Simulation summary

LiLaBi₂ in No. 129 by PBE => DOS within ~0.2 eV of E_F 0.309 states/eV per atom
AuNiSn (001) in No. 139, slab thickness = 6.3 Å by PBEsol => DOS within ~0.2 eV of E_F 0.768 states/eV per atom
ordered Hf₀.₅ZrTi₀.₅N (010) in No. 38, slab thickness = 7.7 Å by PBE => DOS within ~0.2 eV of E_F 0.881 states/eV per atom
SrSnP, film with its surfaces parallel to the (001) planes, approximately 9 Å thick, indexed in the ordered unit cell, with Pb on the outermost Sn sites by WC => DOS within ~0.2 eV of E_F 0.566 states/eV per atom
Ni (111) in No. 225, slab thickness = 8.1 Å by PBE => DOS within ~0.2 eV of E_F 1.806 states/eV per atom, spin polarization around the Fermi energy -81.12 %, largest on-site spin moment 0.671 Bohr magnetons
NiSi (010) in No. 59, slab thickness = 4.9 Å by LDA => DOS within ~0.2 eV of E_F 0.541 states/eV per atom
ordered Zr₀.₅Ti₀.₅N in No. 59 by PBE => DOS within ~0.2 eV of E_F 0.372 states/eV per atom
TaVC₂ (110) in No. 123, slab thickness = 10.9 Å by rVV10 => DOS within ~0.2 eV of E_F 0.557 states/eV per atom
tetragonal Zr₂Fe by LDA => DOS within ~0.2 eV of E_F 1.003 states/eV per atom
WP₂ (010) in No. 36, slab thickness = 16.8 Å by RPBE => DOS within ~0.2 eV of E_F 0.314 states/eV per atom
TiIrO₄ (100) in No. 65, slab thickness = 6.4 Å by r2SCAN+D3(BJ)-ATM => DOS within ~0.2 eV of E_F 0.480 states/eV per atom
rutile IrO₂ (001), slab thickness = 7.9 Å by PBE => DOS within ~0.2 eV of E_F 0.838 states/eV per atom
B27 FeB (001), slab thickness = 6.0 Å by PBE => DOS within ~0.2 eV of E_F 0.627 states/eV per atom, spin polarization around the Fermi energy -38.65 %, largest on-site spin moment 2.067 Bohr magnetons
MgAg₂Al (110) in No. 225, slab thickness = 9.2 Å by PBE => DOS within ~0.2 eV of E_F 0.350 states/eV per atom
CuZn in R-3m, (11-20) surface, 3.9 Å film by PBE => DOS within ~0.2 eV of E_F 0.449 states/eV per atom
CaIn2 in P63/mmc by LDA => DOS within ~0.2 eV of E_F 0.165 states/eV per atom
TaSSe in No. 186 by optB86b-vdW => DOS within ~0.2 eV of E_F 0.760 states/eV per atom
Au₂SnTe₃ (100) in No. 44, slab thickness = 6.8 Å by PBE => DOS within ~0.2 eV of E_F 0.299 states/eV per atom
ZrPtSi₂ (100) in No. 31, slab thickness = 4.1 Å by PBEsol => DOS within ~0.2 eV of E_F 0.457 states/eV per atom
Zr2Zn in I4/mmm, (100) surface, 4.9 Å film by PBE => DOS within ~0.2 eV of E_F 1.246 states/eV per atom
Ni₂In₃, film with its surfaces parallel to the (0001) planes, ~11 Å thick by PBEsol+SOC => DOS within ~0.2 eV of E_F 0.469 states/eV per atom
CoNiSi₂ (110) in No. 25, slab thickness = 4.4 Å by PBE => DOS within ~0.2 eV of E_F 0.806 states/eV per atom
MnFeCo in No. 107 by PBE => DOS within ~0.2 eV of E_F 1.057 states/eV per atom, average electron speed at the Fermi level 2.961 10⁵ m/s, spin polarization around the Fermi energy 40.42 %, largest on-site spin moment 2.521 Bohr magnetons
EuMg₂Bi₂ (0001) in No. 164, slab thickness = 15.3 Å by PBEsol => DOS within ~0.2 eV of E_F 1.006 states/eV per atom, spin polarization around the Fermi energy 98.77 %, largest on-site spin moment 6.634 Bohr magnetons